DFT (LDA) run on Mg2TiGa (space group P4/mmm), neutral titanium vacancy, relative to the pure elements, supercell of 32 atoms (remark: doubtful: it includes the strain energy of another functional's geometry) finished: ΔEf = 1.2 eV